PET-OMat-S+D3(BJ) (machine-learned potential) run on Li2AcInSe3S in Cm finished: bulk modulus = 51 GPa
r2SCAN run on cobalt(II) pyroarsenate in C2/m, pressurized to 15 GPa finished: lowest optical phonon at the zone centre (negative if imaginary) = -149.2 cm⁻¹
r2SCAN run on magnesium silver titanium sulfide (MgAg2TiS4) in I-42m finished: volume = 22.7 Å³/atom
r2SCAN run on BaLa2SnO6 in R3 finished: static dielectric constant = 18.3
PBEsol run on Ti3NbCu2 intermetallic in P4/mmm, at the lattice parameters of Ti3NbPd2 finished: resistivity times mean free path, ρλ (mean over directions) = 8.303 10⁻¹⁶ Ω m², resistivity times mean free path, ρλ (in the basal plane) = 7.129 10⁻¹⁶ Ω m², resistivity times mean free path, ρλ (along c) = 12.38 10⁻¹⁶ Ω m²
PBEsol run on TiCu2Al in Fm-3m, +1.5% uniaxial strain along [110] finished: lowest optical phonon at the zone centre (negative if imaginary) = 136.7 cm⁻¹
LDA (VWN) run on InAl4Sb4P in Cm (remark: doubtful: it includes the strain energy of another functional's geometry) finished: energy of mixing from InAl4Sb5 and InAl4P5 in the Cm structure = 21.77 meV/atom
PBEsol run on In3Al2P2Sb3 in R3m, +1.5% biaxial strain in the (0001) plane (remark: without LO-TO splitting) finished: highest zone-center phonon frequency = 413 cm-1
PET-OMat-S (machine-learned potential) run on titanium vanadium germanide (TiVGe) in P4/nmm (remark: without LO-TO splitting) finished: highest zone-center phonon frequency = 306 cm-1
HSE06 run on strontium magnesium gold germanide (SrMgAuGe2) in I-4m2 finished: density of states within about 0.4 eV of the Fermi level = 0.203 states/eV per atom, highest zone-centre vibration of the computed cell = 268.6 cm⁻¹
HSE06 run on In2Al5N4As3 in R3m finished: volume = 16.0 Å³/atom
PBEsol run on Hf3VC4 in Pm-3m finished: density of states within about 0.4 eV of the Fermi level = 0.343 states/eV per atom, shear modulus (Hill average) = 190.8 GPa, Young's modulus (Hill average) = 460.1 GPa, energy of mixing from HfC and VC in the Fm-3m structure = 128.9 meV/atom, Poisson's ratio (Hill average) = 0.206, longitudinal speed of sound in a polycrystal = 6.689 km/s